Simulation summary

AgBiSbI [R3m]
functional: MACE-MPA-0+D3(BJ) (machine-learned potential)
softest optical mode frequency at q = 0 (negative if unstable): 31.59 cm-1

MnZnHf2O6 [R3]
functional: DFT-PBE
effective mass of electrons: 0.50 m_e

TaW2N3 [Cm]
functional: DFT (r2SCAN)
density of states within about 0.2 eV of the Fermi energy: 0.421 states/eV per atom

TiTa2IrCo8 [Cm], under biaxial strain of -1% in the (001) plane
functional: DFT-PBE
longest Ta–neighbour distance in the first coordination sphere: 2.657 Å
strain component in the direction normal to (001): 0.541 %